Crystal, Symmetry, Method, Result, experiment
Ca3CdSe3S, No. 221, r2SCAN+rVV10, density 4.28 g/cm³; cohesive energy 4.32 eV/atom, -
Zr8ON8, No. 156, r²SCAN, density 6.86 g/cm³; cohesive energy 7.05 eV/atom; states at Fermi level 0.212 per eV per atom, -
Sc3Co4Sn, R-3m, GGA-PBEsol, density 7.04 g/cm³; energy above competing phases 81 meV/atom; states at Fermi level 0.47 per eV per atom, -
PbGe12Si11O48, C2, r²SCAN, density 3.75 g/cm³; energy above competing phases 69 meV/atom; cohesive energy 5.52 eV/atom, -
V6CN, No. 2, r²SCAN, density 6.03 g/cm³; cohesive energy 5.64 eV/atom; states at Fermi level 0.497 per eV per atom, -
Ge5As2Te8, P-3m1, r2SCAN+D4, density 6.30 g/cm³; energy above competing phases 46 meV/atom, "density = 6.31 g/cm³ (trigonal, X-ray density)"
Cu16CdZn7Si7PoTe32, No. 111, HSEsol, density 5.93 g/cm³; energy above competing phases 13 meV/atom, -
wolframite-type NiMoO4, -, r2SCAN+U+rVV10, density 5.75 g/cm³; energy above competing phases -77 meV/atom, -
Li10PbHg5Sn4Te20, No. 23, r2SCAN+rVV10, density 5.52 g/cm³; energy above competing phases 31 meV/atom; cohesive energy 2.71 eV/atom, -
Ta7PtB8, No. 47, r²SCAN, density 14.49 g/cm³; energy above competing phases 9 meV/atom; cohesive energy 7.76 eV/atom; states at Fermi level 0.24 per eV per atom, -
In8V7O28(NO4), No. 35, r²SCAN, density 4.71 g/cm³; energy above competing phases 54 meV/atom; cohesive energy 5.13 eV/atom, -
MgAlSi10BO24, No. 1, r²SCAN, density 1.58 g/cm³; energy above competing phases 109 meV/atom; cohesive energy 6.33 eV/atom, -
MgZnO2, P4/nmm, r²SCAN, density 5.29 g/cm³; energy above competing phases 49 meV/atom, -
TiRe24Ga4, No. 217, r²SCAN, density 18.22 g/cm³; energy above competing phases 52 meV/atom; cohesive energy 6.83 eV/atom; states at Fermi level 0.59 per eV per atom, -
Li2Pt2Ti2O9, P-1, r²SCAN, density 6.71 g/cm³; energy above competing phases 102 meV/atom; cohesive energy 5.26 eV/atom, -
Na2SrO2, No. 164, r2SCAN+rVV10, density 3.70 g/cm³; energy above competing phases 17 meV/atom; cohesive energy 4.01 eV/atom, -